Fe_4/Si(100)-p(2×2), clean, asymmetric dimers | r2SCAN+rVV10 (remark: this method missed its lab check; reactions weren't searched for, so a lower one may exist) | energy difference E(surface bonds broken) − E(lowest intact form): -0.74 eV